Calculated properties

Task: estimate the HSE06 on r2SCAN geometries result for an O atom (neighbours Ga at 1.88 Å (which has 5 O), Ga at 1.91 Å (4 O), Ga at 1.94 Å (5 O); 2.38 Å from the defect) at interstitial H (charge 0; as unbonded H; nearest metals Ga at 2.6 Å, Ga at 2.9 Å, Ga at 2.9 Å, Ga at 2.9 Å and Ga at 3.0 Å) in Ga2O3 in the amorphous phase (remark: a learned potential made the glass; the structure isn't a minimum in HSE06; this form is never the stable one in HSE06).
Answer: s contribution to the local spin moment in the PAW sphere 0.003 electrons and p component of the local spin magnetization in the PAW sphere 0.039 electrons

Task: estimate the HSE06 on r2SCAN geometries result for a metal with a share of the trapped electrons at interstitial H (charge -1; with two electrons trapped on metals) in amorphous InGaZnO4 (remark: such values missed their lab check, which had only other elements; a learned potential made the glass; some sites may ionize in a larger cell; some sites aren't minima in HSE06; most sites include a lasting rearrangement of the glass; most sites are probably less stable than at charge +1).
Answer: mean abs(C_Q) of ¹¹⁵In bonded to 4 O (32 sites) 287 MHz and mean abs(C_Q) of ¹¹⁵In bonded to 5 O (14 sites) 223 MHz

Task: estimate the r2SCAN on r2SCAN+rVV10 geometries result for a C atom (bonded to 3 H and C) of intact adsorbed acetic acid on adsorbate-free Rh(111) (coverage 1.01 per nm²) (remark: the hole is probably overscreened in this small cell; a charge-transfer final state, so the main line may lie higher).
Answer: net Bader charge of the core-ionized carbon atom, core-hole charge included -1.10 e and change in adsorbate Bader electron population from the ground state to the core-hole state (overestimates electron transfer) 0.50

Q: What does optB88-vdW//rev-vdW-DF2 give for the dissociation of adsorbed CH3NH into adsorbed CH3 and NH on the Si-terminated NiSi2(111) surface (remark: not checked against measurements)?
A: The reaction energy with each species adsorbed separately is 0.03 eV.

Q: What does HSE06 on r2SCAN geometries give for an O atom (bonded to 1 In and 2 Zn; 3.20 Å from the defect) at interstitial H (charge -1; as a hydroxyl; nearest metals Zn at 2.3 Å, In at 2.5 Å, In at 2.8 Å, Zn at 2.8 Å and Ga at 3.1 Å) in In-Ga-Zn oxide (amorphous, 1:1:2 metal atomic ratio) (remark: such values missed their lab check; a learned potential made the glass; it may ionize in a larger cell; metals trap two of the electrons, and in HSE06 such forms are almost never as stable as charge +1; includes a lasting rearrangement of the glass)?
A: The ¹⁷O quadrupole coupling constant (C_Q) is 3.04 MHz.

Task: estimate the HISS result for the H_i–V_N pair in GaN (net spin 0 μB at charge +2 and 1 μB at charge +1) (remark: one charge is never the lowest (negative U); one vibration describes it poorly; from an extrapolated curve; such barriers missed their lab check, and real ones can be far lower).
Answer: classical barrier for electron capture at charge state +2 (configuration-coordinate diagram) 0.00 eV, Marcus barrier for electron capture in charge state +2 0.01 eV and hole capture barrier from Marcus theory (initial charge state +1) 0.65 eV

Q: What does scalar-relativistic CCSD(T) give for the isolated neutral Ar–Hf diatomic system (lowest electronic state found, head-on collision, by centre-of-mass energy) (remark: not checked against measurements; lacks spin-orbit coupling, which matters here)?
A: The r_min at 1 eV is 2.379 Å, the r_min at 3 eV is 2.037 Å, the r_min at 10 eV is 1.706 Å, the r_min at 30 eV is 1.402 Å and the r_min at 100 eV is 1.086 Å.

Task: estimate the r2SCAN+rVV10 result for a surface N atom (bonded to 3 H and Si; donating an H bond to N, donating an H bond to O; level with the adsorbate-free surface's top heavy atom) beside reacted CF3COOH (split into C2F3O2 (with no bond to the surface) and H (on N)) on (0001) surface of β-Si3N4 with NH2 and NH coverages of 6.0 and 6.0 nm⁻² (coverage 0.67 per nm²) (remark: other products may be lower).
Answer: smallest bond length d(N–H) 1.02 Å, max. N-H bond distance 1.06 Å, length of the N–Si bond 1.83 Å, r(H···N) as hydrogen-bond donor 1.82 Å and r(H···O) as hydrogen-bond donor 1.60 Å

Q: What does HSE06 hybrid DFT give for an O vacancy near the interface of GeO2 on Ge(001) (0.1 Å into the amorphous GeO2 from interface 2, at a site bonded to 2 Ge) (remark: one site in one model; one charge is only metastable; this method missed its lab check)?
A: The Fermi energy relative to the Ge VBM at which charge states 0 and -1 are equally stable is 1.91 eV, the CTL (0/-1) depth below the Ge CBM is -1.24 eV, the 0/-1 trap level above the valence band edge of amorphous GeO2 is 5.08 eV, the EC − Et (0/-1, a-GeO2) is 0.11 eV, the Fermi energy relative to the Ge VBM at which charge states 0 and -2 are equally stable is 1.27 eV and the CTL (0/-2) depth below the Ge CBM is -0.61 eV.

Q: What does PBEsol ΔSCF on r2SCAN+rVV10 geometries give for an F atom (bonded to 3 Co of the surface; one of 3 alike) of reacted NF3 (split into N (on Co) and 3 × F (on Co)) on adsorbate-free Co(0001) (coverage 1.19 per nm²) (remark: its lab check passed, but had no case like this; other products may be lower)?
A: The F 1s core-electron binding energy (CEBE) from EF on a scale anchored to one measured line is 683.82 eV.

Task: estimate the PBEsol + transition-state theory with r2SCAN vibrations result for the Si adatom on Si-terminated fluorite CoSi2(111) (ideal cut, lowest-energy termination) (remark: the same calculation in r2SCAN missed its lab check on pure metals' adatoms; its lowest form is Si on Co's site plus Co adatom; the vibrations may not be converged with the k-points; this ideal face wouldn't be stable in equilibrium).
Answer: log10 of the single-defect diffusivity in cm² s⁻¹ at 300 °C -8.6

Q: What does HSE06 hybrid DFT give for tetragonal (P42/nmc) ZrO2 with N on 3.12% of the anion sites and H on 3.12% of the anion sites (stress-free, Zr32O60N2H2 cell) (remark: not checked against measurements)?
A: The calculated band gap Eg (counting any defect levels) is 4.78 eV.

Task: estimate the r2SCAN+rVV10//rev-vdW-DF2 result for cleavage of chlorine from surface-bound AlBrCl, with AlBr and Cl both staying adsorbed, on Al3Ti(110) terminated by aluminum (remark: the same calculation in rev-vdW-DF2 missed its lab check).
Answer: reaction barrier measured from the adsorbed reactant 0.42 eV

Task: estimate the CCSD(T)//ωB97X-D3(BJ) result for electron-impact ion-pair formation from gas-phase InHCl giving InH⁺ and Cl⁻ (remark: not checked against measurements).
Answer: 0 K thermochemical threshold energy 7.13 eV

Q: What does r2SCAN meta-GGA give for Pca2₁ HfO2 with 6.25% Sc on cation sites, compensated by vacancies on 1.56% of O sites ((111) film at +1% biaxial strain, one quasi-random Hf30Sc2O63 cell) (remark: not checked against measurements)?
A: The tr(ε^S)/3 (static, relative) is 22.6, the static dielectric constant normal to the film at fixed strain is 21.5, the ⟨ε∞⟩ is 4.67, the static relative permittivity εr along the long axis a at constant strain is 19.7, the εb at fixed strain (static) is 24.2 and the static dielectric constant along the polar c axis at fixed strain is 24.1.

Task: estimate the r2SCAN+rVV10 result for anatase-phase TiO2 in which 4 In and 4 Ta replace Ti atoms in a cell of 8 formula units (lowest arrangement found, stress-free, space group P2/c) (remark: not checked against measurements).
Answer: average In bond length 2.145 Å, minimum first-shell bond length R_min of In 2.128 Å, ECoN(In) 6, maximum atomic displacement of In relative to its ideal position 0.01 Å, average Ta bond length 1.981 Å and minimum first-shell bond length R_min of Ta 1.922 Å

Task: estimate the scalar-relativistic PBE0 result for an isolated pair of neutral Hg and Pb atoms (lowest electronic state found, classical scattering by the repulsive part of the potential, by centre-of-mass energy) (remark: not checked against measurements).
Answer: momentum transfer cross-section σmt at a collision energy of 100 eV 6.31 Å², momentum transfer cross-section σmt at a collision energy of 300 eV 4.22 Å², momentum transfer cross-section σmt at a collision energy of 1000 eV 2.48 Å² and momentum transfer cross-section σmt at a collision energy of 3000 eV 1.43 Å²

Q: What does B3LYP-D4/C-PCM give for the fifth transition state in the aqueous oxidation of the Si-H bond of SiHF2-H by HO2⁻ (3 further explicit waters, etchant at 1 mol/L, multistep oxidation; at this point: H-O forms, Si-H breaks, O-O breaks and H transfer)?
A: The Si-H bond distance (bond to the leaving group) is 1.614 Å and the magnitude of the imaginary frequency ν‡ is 720 1/cm.

Q: What does RPBE//rev-vdW-DF2 give for an adlayer of CH3O on Al/Ir-terminated IrAl(110) (1.02 nm² cell) (remark: not checked against measurements)?
A: The Ē_f per adsorbate (θ = 1.0 nm⁻², zero of energy: CH4(g), H2O(g), H2(g)) is 1.14 eV, the Ē_f per adsorbate (θ = 2.9 nm⁻², zero of energy: CH4(g), H2O(g), H2(g)) is 1.14 eV, the Ē_f per adsorbate (θ = 3.9 nm⁻², zero of energy: CH4(g), H2O(g), H2(g)) is 1.21 eV and the Ē_f per adsorbate (θ = 5.9 nm⁻², zero of energy: CH4(g), H2O(g), H2(g)) is 1.27 eV.

Task: estimate the rev-vdW-DF2 result for the reaction of adsorbed MoO2Cl2 with adsorbed H to give adsorbed MoO2Cl and adsorbed HCl on Mo(321) pre-covered with 10.8 H atoms per nm² (1.11 nm² cell) (remark: this method missed its lab check on clean surfaces' barriers; a pose with a barely broken bond is lower; an adsorbed state may be short-lived; it may split as it lands; the layer rearranges into a higher form than its reference, and a lower one may exist; only an estimate, as no saddle converged).
Answer: reaction barrier referenced to the separately adsorbed reactants 2.00 eV

Q: What does rev-vdW-DF2//r2SCAN+rVV10 give for the etch step *Al + *OH + HF(g) → *Al-F + H2O(g) (HF turning OH into H2O) on hydroxyl-covered alpha-Al2O3(0001) with 15.3 OH groups per square nanometer in bridging positions (1.37 nm² cell) (remark: not checked against measurements; a lower path may exist)?
A: The energy barrier from the adsorbed state is 1.83 eV, the TS energy relative to separated reactants is 0.94 eV and the ETS − E_products(ads) is 2.11 eV.

Q: What does r2SCAN+rVV10 + harmonic transition-state theory on rescaled r2SCAN geometries and vibrations give for Cl migration by the interstitial mechanism in OsAl in Pm-3m (under 1 bar each of HCl and H2, as if the solution stayed dilute and no compound formed) (remark: not checked against measurements; the small cell strains the saddle, raising its energy; the barrier differs much at the rougher settings that chose the path)?
A: The log10 permeability in atoms/(m·s) at 100 °C is -89.1, the log10 permeability in atoms/(m·s) at 400 °C is -41.7 and the log10 permeability in atoms/(m·s) at 800 °C is -19.7.

Q: What does rev-vdW-DF2 give for BF3/Cu(111), clean surface (coverage 1.14 per nm², intact) (remark: the same calculation in r2SCAN+rVV10 missed its lab check)?
A: The binding energy to the surface (negative if bound) is -0.17 eV.

Q: What does RPBE//r2SCAN+rVV10 give for the removal of one surface atom as Ni(g) on initially bare NiAl(110), after adsorbing 8.7 Br per nm² (0.92 nm² cell) (remark: not checked against measurements; an upper bound)?
A: The removal energy at the easiest site found, with any ligands taken from the surface is 4.66 eV.